[CCSD(T)//PBE0-D3(BJ)] gas-phase reaction Hf(NH2)(OMe)3 → Hf(OMe)3 + NH2 (remark: not checked against measurements): enthalpy of bond dissociation at 298 K = 426.3 kJ mol⁻¹
[r2SCAN-D4//PBE0-D3(BJ)] the gas-phase reaction Ti(CH2SiMe3)(NMe2)3 → Ti(NMe2)3 + CH2SiMe3: enthalpy of bond dissociation at 298 K = 275.2 kJ mol⁻¹
[CCSD(T)//PBE0-D3(BJ)] the gas-phase reaction Zn(tfac)2 → Zn(tfac) + tfac, tfac: trifluoroacetylacetonato (remark: not checked against measurements): enthalpy of bond dissociation at 298 K = 441.2 kJ mol⁻¹
[PBE0-D3(BJ)] gas-phase reaction HfCl3(NH2) → HfCl3 + NH2 (remark: not checked against measurements): enthalpy of bond dissociation at 298 K = 436.0 kJ mol⁻¹, molar reaction entropy Δ_rS_m at 298 K and 1 bar = 140 J/(mol K)